DFT results

r2SCAN with HSE06 band edges predicts that V$_{\mathrm{Ba}}$ in BaGeSi$_{3}$O$_{9}$ [No. 188] (remark: further charges may be stable) has a ZPL (e⁻ capture at q = -1) of 4.09 eV, a relaxation energy E$_{rel}$ (electron capture, initial charge -1) of 1.43 eV, a mean phonon energy of the q → q − 1 electron-capture transition with q = -1 of 81 meV, a S (Huang–Rhys, lower bound) for e⁻ capture at q = -1 of 17.6, a classical barrier for nonradiative electron capture in the -1 charge state of 1.24 eV and an emission peak energy for radiative electron capture in charge state -1 of 2.66 eV. r2SCAN with HSE06 band edges predicts that Tm$_{\mathrm{Mg}}$ in BeMgS$_{2}$ [No. 122] (remark: further charges may be stable) has a zero-phonon line energy E$_{ZPL}$ for capture of a hole by the defect with charge 0 of 3.63 eV, a Franck–Condon relaxation energy on hole trapping by the 0 charge state of 0.32 eV, an average phonon energy for hole capture in charge state 0 of 42 meV, a classical activation barrier to radiationless hole capture at a centre of charge 0 of 8.47 eV, an emission peak energy for radiative hole capture in charge state 0 of 3.31 eV and a photoluminescence linewidth at 300 K for recombination of a valence-band hole with the defect in charge state 0 of 0.33 eV.